DFT results

According to DFT-PBE, Cu3Au-type TiZn$_{3}$ has a N(E) within ~0.4 eV of E$_{F}$ of 0.695 states/eV per atom.